Crystal & Symmetry & Case & Method & Result & observed \\
\hline
Bi$_2$Sb$_2$SeTe$_5$ & R3m, no. 160 & - & PBE+D3(BJ) & lattice constant a 4.285 Å; unit-cell parameter c 59.56 Å; crystallographic density D$_x$ 7.250 g/cm^3; mean distance to the closest neighbouring atom 3.040 Å & - \\
CoSrGeO$_4$ & Pnma, no. 62 & - & PBE+U & lattice constant a 11.89 Å; lattice parameter b 6.727 Å; unit-cell parameter c 5.083 Å & - \\
LuCoMnO4 & R3m & -1.5% biaxial strain in the (0001) plane & PBE & lattice constant a 3.397 Å; unit-cell parameter c 25.15 Å; crystallographic density D$_x$ 6.992 g/cm^3; mean distance to the closest neighbouring atom 1.986 Å; d$_{min}$(O–first shell) 1.928 Å; longest O–X distance (X = first-shell neighbor) 2.019 Å & - \\
W2MoSi6 & C222 & +2% biaxial strain in the (001) plane & PBEsol & lattice constant a 4.667 Å; lattice parameter b 8.092 Å; unit-cell parameter c 6.513 Å; crystallographic density D$_x$ 8.536 g/cm^3; mean distance to the closest neighbouring atom 2.547 Å; d$_{min}$(W–first shell) 2.563 Å & - \\
Cu$_2$Se & Pn$\bar{3}$m, no. 224 & under an applied pressure of 1.5 GPa & PBEsol & lattice constant a 5.108 Å; crystallographic density D$_x$ 5.134 g/cm^3; mean distance to the closest neighbouring atom 2.212 Å; d$_{min}$(Se–first shell) 2.212 Å; longest Se–X distance (X = first-shell neighbor) 2.212 Å; relative volume variation -2.314 % & Cu2Se (cubic, Fm-3m) at ambient pressure: density = 6.749 g/cm³ (303 K) \\
W8CoNiSi2 & P422 & -3% biaxial strain in the (001) plane & PBEsol & lattice constant a 5.729 Å; unit-cell parameter c 4.960 Å; crystallographic density D$_x$ 16.77 g/cm^3; mean distance to the closest neighbouring atom 2.468 Å; d$_{min}$(Co–first shell) 2.465 Å; longest Co–X distance (X = first-shell neighbor) 2.480 Å & - \\
ordered In$_{0.375}$Ga$_{0.625}$N & P3m1, no. 156 & - & PBE & lattice constant a 3.351 Å; unit-cell parameter c 21.97 Å; crystallographic density D$_x$ 6.258 g/cm^3; mean distance to the closest neighbouring atom 2.007 Å & - \\
Al$_2$YLaO$_6$ & R32, no. 155 & biaxial ε$_∥$ = -1.2%, (0001) plane & PBE & lattice constant a 5.298 Å; unit-cell parameter c 13.08 Å; crystallographic density D$_x$ 5.920 g/cm^3; mean distance to the closest neighbouring atom 1.989 Å; d$_{min}$(Y–first shell) 2.276 Å; longest Y–X distance (X = first-shell neighbor) 2.276 Å & - \\
CrW$_2$CsO$_7$ & P2$_1$, no. 4 & - & PBE+U & lattice constant a 5.328 Å; lattice parameter b 5.551 Å; unit-cell parameter c 11.07 Å; cell angle beta (conventional cell) 90.00 degrees & - \\
SnSi5C6 & Cm & -1% biaxial strain in the (001) plane & PBE & lattice constant a 5.451 Å; lattice parameter b 9.441 Å; unit-cell parameter c 5.503 Å; crystallographic density D$_x$ 4.113 g/cm^3; mean distance to the closest neighbouring atom 1.900 Å; d$_{min}$(C–first shell) 1.858 Å & - \\
B11 AgTi & - & biaxial ε$_∥$ = +0.75%, (001) plane & PBE & lattice constant a 2.934 Å; unit-cell parameter c 8.164 Å; crystallographic density D$_x$ 7.361 g/cm^3; mean distance to the closest neighbouring atom 2.864 Å; d$_{min}$(Ag–first shell) 2.934 Å; longest Ag–X distance (X = first-shell neighbor) 2.957 Å & unstrained AgTi (tP4, P4/nmm): a = 4.11 Å \\
GaInO$_3$ & R32, no. 155 & biaxial ε$_∥$ = +1%, (0001) plane & PBEsol & lattice constant a 5.336 Å; unit-cell parameter c 13.79 Å; crystallographic density D$_x$ 6.814 g/cm^3; mean distance to the closest neighbouring atom 2.040 Å; d$_{min}$(O–first shell) 1.992 Å; longest O–X distance (X = first-shell neighbor) 2.101 Å & - \\